An N atom (in C12H30HfN3; bonded to 2 C and Hf; one of 3 alike) of the adsorbed product of the step O-H* + Hf(NEt2)4 → O-Hf(NEt2)3* + HNEt2 on hydroxylated α-Al2O3(0001), with 15.3 bridging OH per nm² (coverage 0.73 per nm²) was studied in r2SCAN ΔSCF on r2SCAN+rVV10 geometries (remark: not checked against measurements; the product may have lower forms), where its initial-state part of the N 1s shift (relative to N bonded to 2 C and Hf in gaseous Hf(NEt2)4) equals -0.80 eV.